- ZrTiCoGe [Pmc21, #26]: PET-OMat-S (machine-learned potential) Debye temperature from elastic wave velocities 385.6 K
- Pt2Pd5 [C2/m, #12]: PBEsol Debye temperature from elastic wave velocities 277.8 K
- La3Bi2Te [Immm]: PBEsol Debye temperature from elastic wave velocities 198.1 K
- NiCuAl2 [R3m, #160]: PBEsol Debye temperature from elastic wave velocities 439.1 K